Simulation summary

At the HISS level, H at an interstitial site in low-density amorphous InGaZnO4, ρ = 5.53 g cm⁻³ (168-atom sample no. 5) (remark: a learned potential made the glass; not checked against measurements) shows a conduction band minimum minus the (+1/-1) transition level from the lowest formation energy over sites in each charge state (only the hydride included for -1) of -0.37 eV and an EC − ε(+1/-1) with each charge state at its lowest-energy site of -0.16 eV.